Crystal  Space group  Case  Functional  Result
Al4NPAs2  P-42m, tetragonal  -  r²SCAN+D3(BJ)  mean atomic volume 18.1 Å³ per atom
AgZnPO4  I-4, tetragonal  under biaxial strain of +1.6% in the (001) plane  revM06  theoretical direct gap E_g,dir 6.351 eV; total energy per atom referenced to zero strain 1.106 meV atom⁻¹; half-trace of the in-plane stress tensor (compression negative) 0.850 GPa